Task: estimate the r2SCAN+rVV10 result for Fm-3m CaSe(100) on P-31m CdAs2O6(10-10), fit 2.
Answer: work of separation (WoS) 0.880 J/m2, shortest interatomic distance across the interface 2.20 Å and interface dipole -2.03 eV

Q: What does r2SCAN+rVV10 give for SrCu2O2 (100) (I41/amd) grown on silica (10-10) (P3221)?
A: The shortest interatomic distance across the interface is 1.65 Å.

Q: What does r2SCAN+rVV10 with HSE06 band edges give for R-3 Y6WO12(10-11) on I-42d CuGaS2(110)?
A: The valence-band edge of Y6WO12 above that of CuGaS2 is -2.04 eV and the conduction-band edge of Y6WO12 above that of CuGaS2 is 0.191 eV.

Task: estimate the r2SCAN+rVV10 with HSE06 band edges result for zinc tin arsenide (100) (I-42d) deposited on gallium oxide (100) (C2/m).
Answer: valence-band edge of ZnSnAs2 above that of Ga2O3 3.36 eV and conduction-band edge of ZnSnAs2 above that of Ga2O3 -0.168 eV

Task: estimate the DFT (r2SCAN) result for a-Al2O3 with a Mg3Be metal gate (remark: a learned potential made the glass).
Answer: work function of the metal surface exposed by separating the interface 3.57 eV

Q: What does r2SCAN+rVV10 give for iron diselenide (101) (Pnnm) grown on potassium aurate (010) (Pmmm)?
A: The work of separation (WoS) is 0.290 J/m2, the shortest interatomic distance across the interface is 3.32 Å and the interface dipole is 1.44 eV.

Task: estimate the r2SCAN+rVV10 result for Nb2Se (001) (C2/m) grown on gold (110) (Fm-3m).
Answer: work of separation (WoS) 1.40 J/m2, shortest interatomic distance across the interface 2.69 Å and work function difference (Nb2Se minus Au) -1.45 eV

Q: What does HSE06 + SOC give for the ZnCdSe (50% Zn)/Cd0.625Mg0.375S0.5625Se0.4375 interface grown on Zn0.75Cd0.25Se(001)?
A: The conduction-band edge of Cd0.625Mg0.375S0.5625Se0.4375 above that of Zn0.5Cd0.5Se is 0.118 eV, the valence-band edge of Zn0.5Cd0.5Se above that of Cd0.625Mg0.375S0.5625Se0.4375 is 0.555 eV, the calculated Eg(Zn0.5Cd0.5Se) is 1.73 eV and the calculated Eg(Cd0.625Mg0.375S0.5625Se0.4375) is 2.40 eV.

Q: What does r2SCAN+rVV10 with HSE06 band edges give for ScAl3N4 (010) (Cm) [wurtzite (11-20)] deposited on gallium nitride (11-20) (P63mc)?
A: The valence-band edge of ScAl3N4 above that of GaN is -0.679 eV and the conduction-band edge of ScAl3N4 above that of GaN is 1.16 eV.

Q: What does r2SCAN+rVV10 give for gold(I) iodide (001) (P42/ncm) grown on cadmium selenide (10-10) (P63mc)?
A: The work of separation (WoS) is 0.237 J/m2, the shortest interatomic distance across the interface is 3.68 Å and the interface dipole is -0.304 eV.

Task: estimate the r2SCAN+rVV10 result for tungsten carbide (10-10) (P-6m2) grown on Zr3Ge (100) (P42/n).
Answer: work of separation (WoS) 4.52 J/m2, shortest interatomic distance across the interface 2.15 Å and work function difference (WC minus Zr3Ge) 2.23 eV

Task: estimate the r2SCAN+rVV10 result for nickel monoboride (010) (Cmcm) grown on IGZO (11-20) (R3m) (remark: this method failed a lab check: work of separation).
Answer: work of separation (WoS) 1.18 J/m2

Q: What does r2SCAN+rVV10 with HSE06 band edges give for scandium chloride (0001) (R-3) deposited on gallium antimonide (110) (F-43m)?
A: The valence-band edge of ScCl3 above that of GaSb is -4.26 eV and the conduction-band edge of ScCl3 above that of GaSb is 0.280 eV.

Task: estimate the r2SCAN+rVV10 result for iridium (111) bonded to baddeleyite-type zirconia (−111) (remark: this method failed a lab check: a work of adhesion's change between two substrates).
Answer: interfacial cleavage energy 1.45 J/m2, work of adhesion (capped at twice the metal surface energy) 1.45 J/m2 and wetting angle θ 120 degrees

Task: estimate the r2SCAN+rVV10 result for potassium tantalate (110) (Pm-3m) grown on copper indium sulfide (110) (I-42d).
Answer: work of separation (WoS) 1.09 J/m2, shortest interatomic distance across the interface 2.21 Å and interface dipole -1.56 eV

Task: estimate the r2SCAN+rVV10 result for aluminum (100) (Fm-3m) grown on molybdenum monoboride (001) (I41/amd), fit 2.
Answer: work of separation (WoS) 3.29 J/m2, shortest interatomic distance across the interface 2.10 Å and work function difference (Al minus MoB) -0.374 eV

Task: estimate the r2SCAN+rVV10 with HSE06 band edges result for the chromium (110)–monolayer molybdenum ditelluride interface (remark: this method failed a lab check: a barrier's change between two contacts, against spectra).
Answer: Schottky barrier Φn 0.718 eV and Schottky barrier Φp 0.658 eV

Q: What does r2SCAN+rVV10 give for sodium bromide (100) (Fm-3m) grown on barium selenide (100) (Fm-3m)?
A: The work of separation (WoS) is 0.260 J/m2, the shortest interatomic distance across the interface is 3.00 Å and the interface dipole is -0.0842 eV.

Task: estimate the r2SCAN+rVV10 result for iron monosilicide (110) (P213) grown on boron nitride (0001) (P63/mmc).
Answer: work of separation (WoS) 0.366 J/m2, shortest interatomic distance across the interface 3.18 Å and interface dipole 0.591 eV

Q: What does r2SCAN+rVV10 give for LaMg (100) (Pm-3m) grown on Ba4As2O (001) (I4/mmm) (remark: this method failed a lab check: work of separation)?
A: The work of separation (WoS) is 0.830 J/m2.

Task: estimate the r2SCAN+rVV10 result for P4/nmm LaCuOSe(102) on Fd-3m Ge(100).
Answer: shortest interatomic distance across the interface 2.50 Å and interface dipole -0.927 eV

Task: estimate the dielectric-dependent PBE0 result for an a-Al0.5Ga0.5O1.09N0.27 gate dielectric on gallium nitride (remark: a learned potential made the glass).
Answer: calculated band gap of the dielectric 4.86 eV

Task: estimate the r2SCAN+rVV10 with HSE06 band edges result for YPt2 (100) (Fd-3m) on Y2MoO6 (010) (C2/c), fit 3 (remark: this method failed a lab check: a barrier's change between two metals on one substrate).
Answer: Schottky barrier Φn 0.394 eV and Schottky barrier Φp 2.94 eV

Q: What does DFT (r2SCAN) give for nickel monosilicide on a silicon (110) substrate?
A: The specific interface energy γi is 1.32 J/m2.